DFT results

At the PBEsol level, MnZn6CoN2 [I4/mmm] (remark: doubtful) shows a Poisson's ratio (Voigt–Reuss–Hill average) of 0.390.